When SrY4Se5 in C2/m, monoclinic is calculated with BEEF-vdW, the calculated band-gap energy is 0.00 eV.

When Mn3Fe3Ni4 in P4/mmm is calculated with PBEsol (remark: doubtful), the unit-cell parameter a is 2.440 angstrom, the cell parameter along the c axis is 17.70 angstrom, the ρ is 8.936 g/cc, the average nearest-neighbor distance is 2.437 angstrom and the shortest nearest-neighbor distance is 2.431 angstrom.

When Sc substituting for Y in SrY2Sn9 in P4/mmm (1 in 4) is calculated with PBEsol, the electronic density of states near the Fermi level (within about 0.4 eV) is 0.476 states/eV per atom.

We ran PBEsol on a (100)-oriented Cs2MnF2Cl4 surface in I4/mmm, tetragonal (film 3.4 angstroms in thickness) and found that its largest local spin magnetic moment μ_spin is 2.521 μB.